Zr$_{3}$FeO (Pm-3m) (using the Zr$_{3}$TiO cell parameters) was studied in LDA, where its DOS within ~0.2 eV of E$_{F}$ equals 1.114 states/eV per atom, its spin polarisation in the vicinity of the Fermi level equals -28.23 % and its largest single-site spin moment (m$_{max}$) equals 2.583 Bohr magnetons. Within HSE06, KLa$_{2}$NbO$_{6}$ (C2/m) (+1% (001) biaxial strain) is found to have a largest K–ligand distance in the first coordination shell of 3.083 Å and a (001) out-of-plane strain of -0.752 %. Na$_{2}$Pd$_{3}$O$_{4}$ (Immm) (uniaxial strain ∥ [001]: +2%) was studied in optPBE-vdW, where its cell volume per atom equals 12.8 Å³/atom. Within MACE-MPA-0+D3(BJ) (machine-learned potential), SrCaI3Br (C2/m) is found to have a bulk modulus B$_{0}$ of 14 GPa. Within PBEsol, Ga$_{2}$SiSe (I-42d) (+0.5% (100) biaxial strain) is found to have a minimum optical phonon frequency ω$_{min}$ at the Γ point (imaginary modes negative) of 67.29 cm⁻¹. Within LDA, In$_{2}$B$_{2}$AsP$_{3}$ (P3m1) is found to have a DOS within ~0.2 eV of E$_{F}$ of 0.337 states/eV per atom. Within MACE-MPA-0 (machine-learned potential), Y3SbS2 (Immm) is found to have a minimum optical phonon frequency ω$_{min}$ at the Γ point (imaginary modes negative) of 58.48 cm⁻¹. Ca$_{2}$VI$_{6}$ (P-31m) was studied in HSE06+D3, where its maximum phonon frequency at Γ (simulation cell) equals 209.1 cm⁻¹ and its largest single-site spin moment (m$_{max}$) equals 2.684 Bohr magnetons. Within HSE06, magnesium titanium trioxide (Pnma) (using the MgSiO$_{3}$ cell parameters) is found to have a minimum optical phonon frequency ω$_{min}$ at the Γ point (imaginary modes negative) of -110.6 cm⁻¹. Within PBEsol, W$_{2}$Cr$_{3}$Si (Amm2) is found to have a cell volume per atom of 12.8 Å³/atom. anatase TiO2 (I41/amd) (+1.5% uniaxial strain along [100], other dimensions held) was studied in GFN1-xTB (tight binding), where its calculated bandgap energy equals 1.70 eV. In experiments on unstrained TiO2 (anatase, I41/amd), the band gap is 3.15 eV. Within r2SCAN, ScMnAsO (P4/nmm) (+0.5% (001) biaxial strain) is found to have a net magnetic moment μ of 0.95 μB/atom. half-Heusler ZrRuTe (uniaxial strain ∥ [111]: +0.8%) was studied in revTPSS, where its calculated min. direct gap equals 1.216 eV. Ti3Pt (Pm-3n) (+3% shear strain between [001] and [110]) was studied in r2SCAN, where its DOS within ~0.2 eV of E$_{F}$ equals 1.164 states/eV per atom, its E$_{strain}$ equals 2.044 meV/atom and its tangential stress equals 1.530 GPa. Within HSE12s, HfAg (P2$_{1}$/m) (using the HfPd cell parameters) is found to have a DOS within ~0.2 eV of E$_{F}$ of 0.719 states/eV per atom and an average v$_{F}$ of 3.321 10⁵ m/s. NiRh$_{5}$ (P-6m2) was studied in r2SCAN (remark: doubtful), where its net magnetic moment μ equals 0.36 μB/atom. Within r2SCAN+SOC, Y2PdTe (R3m) is found to have a cell volume per atom of 27.4 Å³/atom. InAl$_{2}$NP$_{2}$ (P3m1) was studied in PET-OMat-S (machine-learned potential), where its cell volume per atom equals 19.1 Å³/atom. Ta$_{2}$ZrVN$_{4}$ (P4mm) was studied in PBEsol (remark: not the ground state; doubtful), where its cell volume per atom equals 10.4 Å³/atom. LaCuSi (P6$_{3}$/mmc) (uniaxial strain ∥ [11-20]: -4.5%) was studied in HSE06 (remark: without LO-TO splitting), where its highest phonon wavenumber at q = 0 (without LO–TO splitting) equals 304 cm⁻¹. Within HSE06, hafnium monosilicide (Cmcm) is found to have a heat of formation of -0.87 eV atom⁻¹. Measurements on HfSi (Pnma) find a formation enthalpy of -34 kcal/mol (298 K, listed as formation energy). Within HSEsol+SOC, V$_{3}$Mo$_{2}$Rh (P4/mmm) (using the Ta$_{3}$Mo$_{2}$Rh cell parameters) is found to have a DOS within ~0.2 eV of E$_{F}$ of 0.514 states/eV per atom. Ag2Zn (I4/mmm) (-1.2% biaxial strain in the (100) plane) was studied in optB88-vdW (remark: doubtful: the differences between the cells may be largely numerical noise or rounding; without LO-TO splitting), where its highest phonon wavenumber at q = 0 (without LO–TO splitting) equals 169 cm⁻¹. Within r2SCAN, PtSn (P2$_{1}$3) is found to have a crystallographic density D$_{x}$ of 12.94 g/cm3, a mean nearest-neighbour (NN) spacing of 2.731 Å, a lattice parameter a of 5.441 Å and an average Pt-site bond length (13 nearest neighbors) of 3.237 Å. When PtSn (niggliite, nickeline group, P63/mmc) is measured, the density is 13.18 g/cm³.